First-principles data

DFT-HSE06 gives the Ti-O pair (Ti_Hf–O_i) in m-hafnia (charge -1, spin 1/2, about C1 symmetry, nucleus: Hf with 8 O at 2.06 to 2.31 Å, 2.18 Å from the atom with the most spin) (remark: this charge is never the stable one; the isotropic part lacks core polarization) a ¹⁷⁷Hf principal hyperfine coupling constant (smallest in magnitude) of -19.4 MHz, an intermediate-magnitude principal value of the ¹⁷⁷Hf hyperfine tensor of -20.3 MHz and a largest-magnitude principal value of the ¹⁷⁷Hf hyperfine tensor of -22.0 MHz.